{"compound": "LaMg5", "space_group": "F-43m", "method": "hybrid DFT (HSE06)", "lowest zone-centre optic mode frequency (negative when imaginary) [1/cm]": 119.1}
{"compound": "tetragonal Co2FeB2", "space_group": "No. 127", "method": "SevenNet-0 (machine-learned potential)", "lowest zone-centre optic mode frequency (negative when imaginary) [1/cm]": 87.24}
{"compound": "trigonal Sr3ZnBi2O9", "space_group": "No. 164", "method": "DFT (PBEsol)", "lowest zone-centre optic mode frequency (negative when imaginary) [1/cm]": -174.3}
{"compound": "In5BP4Sb2", "space_group": "Cm", "method": "MACE-MPA-0 (machine-learned potential)", "lowest zone-centre optic mode frequency (negative when imaginary) [1/cm]": -114.5}
{"compound": "CuGaTi2Se6", "space_group": "R3", "method": "MACE-MPA-0 (machine-learned potential)", "lowest zone-centre optic mode frequency (negative when imaginary) [1/cm]": 28.15}
{"compound": "tetragonal ordered PbSnSe1.5Te0.5", "space_group": "No. 99", "method": "PET-OMAD-S (machine-learned potential)", "lowest zone-centre optic mode frequency (negative when imaginary) [1/cm]": -52.23}
{"compound": "monoclinic ordered Ba0.25Ca0.75GeO3", "space_group": "No. 6", "method": "rigid-ion Morse (force field)", "remark": "doubtful", "lowest zone-centre optic mode frequency (negative when imaginary) [1/cm]": 75.41}
{"compound": "trigonal WV4C5", "space_group": "No. 156", "method": "PET-MAD-S 1.6 (machine-learned potential)", "lowest zone-centre optic mode frequency (negative when imaginary) [1/cm]": 90.87}
{"compound": "HfRh4Zn2Si", "space_group": "P4/mmm", "method": "DFT (PBEsol)", "lowest zone-centre optic mode frequency (negative when imaginary) [1/cm]": 105.9}
{"compound": "rhombohedral NiIn2SnO6", "space_group": "No. 146", "method": "SevenNet-l3i5 (machine-learned potential)", "lowest zone-centre optic mode frequency (negative when imaginary) [1/cm]": 117.3}
{"compound": "orthorhombic MgPb3Se2Te2", "space_group": "No. 35", "method": "PET-MAD-S 1.6 (machine-learned potential)", "lowest zone-centre optic mode frequency (negative when imaginary) [1/cm]": 35.24}
{"compound": "tetragonal Ag8Si", "space_group": "No. 139", "method": "PET-OMAD-S (machine-learned potential)", "lowest zone-centre optic mode frequency (negative when imaginary) [1/cm]": 83.10}